{"formula": "uncovered (110) face of tungsten", "case": "surface W atom (bonded to 10 W, and to O and C of the adsorbate; 0.1 Å above the adsorbate-free surface's top heavy atom; one of 2 alike) beside reacted CO2 (split into CO (on W) and O (on W)), coverage 0.88 per nm²", "xc": "r²SCAN on r²SCAN+rVV10 geometries", "remark": "other products may be lower", "Bader charge of W (ground state) [e]": 0.39, "Bader charge of W (with the core hole, counting its charge) [e]": -0.17, "range of the initial-state W 4f7/2 shifts over the like atoms (highest less lowest) [eV]": 0.29}